According to ωB97M-V//ωB97X-D3(BJ), the gas-phase dissociation IrMeF⁺ (rearranged) → IrMe + F⁺ (remark: not checked against measurements) has a dissociation energy at 0 K of 12.80 eV. According to ωB97M-V//ωB97X-D3(BJ), the reaction IrCl(PF3)⁺(g) → Ir(PF3)⁺(g) + Cl(g) (remark: not checked against measurements) has a dissociation energy at 0 K of 2.80 eV. According to ωB97M-V//ωB97X-D3(BJ), the gas-phase dissociation InMeEt⁻ → InMe + C2H5⁻ (remark: not checked against measurements) has a dissociation energy at 0 K of 2.38 eV. According to ωB97M-V//ωB97X-D3(BJ), the gas-phase reaction IrCl3⁻ → IrCl2 + Cl⁻ (remark: not checked against measurements; a ground state's spin is unsure) has a dissociation energy at 0 K of 2.31 eV. At the ωB97M-V//ωB97X-D3(BJ) level, the fragmentation [SnBr]⁺ → [Sn]⁺ + Br (gas phase) (remark: not checked against measurements) shows a dissociation energy at 0 K of 3.23 eV. At the ωB97M-V//ωB97X-D3(BJ) level, the gas-phase dissociation SbH2(OMe)⁻ → SbH2 + OCH3⁻ (remark: not checked against measurements) shows a dissociation energy at 0 K of 1.21 eV. According to ωB97M-V//ωB97X-D3(BJ), the gas-phase dissociation Rh(iPr-amd)(CO)⁻ → Rh(iPr-amd)⁻ + CO (iPr-amd: N,N'-diisopropylacetamidinato) (remark: not checked against measurements; a ground state's spin is unsure) has a dissociation energy at 0 K of 2.98 eV. At the ωB97M-V//ωB97X-D3(BJ) level, gas-phase elimination of an atomic oxygen anion from SeO<sub>2</sub>Cl⁻ to leave SeOCl (remark: not checked against measurements) shows a dissociation energy at 0 K of 5.34 eV. According to ωB97M-V//ωB97X-D3(BJ), the gas-phase dissociation iPr-amd⁺ (rearranged) → CH3CHNC(CH3)NCH(CH3)2 + CH3⁺ (parent molecule: the neutral radical of the N,N'-diisopropylacetamidinato ligand) (remark: not checked against measurements) has a dissociation energy at 0 K of 5.30 eV. At the ωB97M-V//ωB97X-D3(BJ) level, the Al⁺ + PH<sub>3</sub> dissociation channel of gaseous Al(PH<sub>3</sub>)⁺ (remark: not checked against measurements) shows a dissociation energy at 0 K of 0.73 eV. At the ωB97M-V//ωB97X-D3(BJ) level, the fragmentation of gaseous NHBr<sub>2</sub>⁺ to NHBr⁺ and a neutral Br atom (remark: not checked against measurements; a ground state's spin is unsure) shows a dissociation energy at 0 K of 2.61 eV. At the ωB97M-V//ωB97X-D3(BJ) level, the gas-phase fragmentation of RuI(CO)<sub>2</sub>⁺ to I⁺ and neutral Ru(CO)<sub>2</sub> (remark: not checked against measurements; includes a large, rough spin-orbit shift) shows a dissociation energy at 0 K of 4.79 eV. According to ωB97M-V//ωB97X-D3(BJ), the gas-phase dissociation Me2NNH2⁺ → CH3N(CH2)NH2⁺ + H (parent molecule: 1,1-dimethylhydrazine) (remark: not checked against measurements) has a dissociation energy at 0 K of 2.33 eV. At the ωB97M-V//ωB97X-D3(BJ) level, the gas-phase dissociation AlMe2(SiCl3)⁺ (rearranged) → AlMe2 + SiCl3⁺ (remark: not checked against measurements) shows a dissociation energy at 0 K of 2.69 eV. At the ωB97M-V//ωB97X-D3(BJ) level, the gas-phase dissociation MoO2Et⁺ → MoO2⁺ + C2H5 (remark: not checked against measurements) shows a dissociation energy at 0 K of 3.46 eV. According to ωB97M-V//ωB97X-D3(BJ), the fragmentation of gas-phase FeF<sub>2</sub>(CO)⁺ to CO⁺ and neutral FeF<sub>2</sub> (remark: not checked against measurements) has a dissociation energy at 0 K of 4.65 eV. According to ωB97M-V//ωB97X-D3(BJ), the gas-phase dissociation InHF⁺ → InF⁺ + H (remark: not checked against measurements) has a dissociation energy at 0 K of 3.06 eV. According to ωB97M-V//ωB97X-D3(BJ), the fragmentation of gas-phase Pt(CO)<sub>4</sub>⁺ to CO⁺ and neutral Pt(CO)<sub>3</sub> (remark: not checked against measurements) has a dissociation energy at 0 K of 6.55 eV. According to ωB97M-V//ωB97X-D3(BJ), the breakup of the free negative ion GeCl<sub>3</sub>(OH)⁻ into GeCl<sub>2</sub>(OH)⁻ and Cl fragments (remark: not checked against measurements) has a dissociation energy at 0 K of 1.98 eV. According to ωB97M-V//ωB97X-D3(BJ), the gas-phase dissociation ZnMe(OCH2CF3)⁻ → ZnMe + OCH2CF3⁻ (remark: not checked against measurements) has a dissociation energy at 0 K of 1.67 eV. According to ωB97M-V//ωB97X-D3(BJ), the gas-phase dissociation Ta(NtBu)(NEt2)2⁺ (rearranged) → Ta(NtBu)(NEt2) + NEt2⁺ (rearranged) (remark: not checked against measurements) has a dissociation energy at 0 K of 3.41 eV. According to ωB97M-V//ωB97X-D3(BJ), the gas-phase dissociation SiMe2(OiPr)⁺ → SiMe2 + OiPr⁺ (rearranged) (remark: not checked against measurements) has a dissociation energy at 0 K of 3.56 eV. According to ωB97M-V//ωB97X-D3(BJ), the reaction AlCl2(OH)⁺(g) → AlCl(OH)⁺(g) + Cl(g) (remark: not checked against measurements) has a dissociation energy at 0 K of 1.34 eV. According to ωB97M-V//ωB97X-D3(BJ), the gas-phase dissociation HfH3(SH)⁺ (rearranged) → HfH3⁺ + SH (remark: not checked against measurements) has a dissociation energy at 0 K of 2.73 eV. According to ωB97M-V//ωB97X-D3(BJ), the gas-phase dissociation TiCp2Cl⁺ → TiCpCl + Cp⁺ (remark: not checked against measurements) has a dissociation energy at 0 K of 4.98 eV. According to ωB97M-V//ωB97X-D3(BJ), the gas-phase dissociation HfOF2⁺ → HfOF⁺ + F (remark: not checked against measurements) has a dissociation energy at 0 K of 3.95 eV. At the ωB97M-V//ωB97X-D3(BJ) level, the gas-phase dissociation CuCp(CNMe)⁺ → Cu(CNMe)⁺ + Cp (CNMe: methyl isocyanide) (remark: not checked against measurements) shows a dissociation energy at 0 K of 2.15 eV. At the ωB97M-V//ωB97X-D3(BJ) level, the gas-phase dissociation SnMe(OH)⁺ → Sn(OH)⁺ + CH3 (remark: not checked against measurements) shows a dissociation energy at 0 K of 0.92 eV. According to ωB97M-V//ωB97X-D3(BJ), formation of the MgBr⁻ product ion from gas-phase MgBr(NH<sub>2</sub>)⁻ by NH<sub>2</sub> loss (remark: not checked against measurements) has a dissociation energy at 0 K of 2.45 eV. At the ωB97M-V//ωB97X-D3(BJ) level, the gas-phase dissociation CH2FCN⁺ → CH2FC⁺ (rearranged) + N (parent molecule: fluoroacetonitrile) (remark: not checked against measurements) shows a dissociation energy at 0 K of 3.11 eV. At the ωB97M-V//ωB97X-D3(BJ) level, the gas-phase dissociation GeMe3(vinyl)⁺ → GeMe3 + C2H3⁺ (remark: not checked against measurements) shows a dissociation energy at 0 K of 3.30 eV. According to ωB97M-V//ωB97X-D3(BJ), the gas-phase dissociation RhClBr2⁺ → RhClBr⁺ + Br (remark: not checked against measurements; a ground state's spin is unsure; the ion may have a lower form) has a dissociation energy at 0 K of 1.59 eV.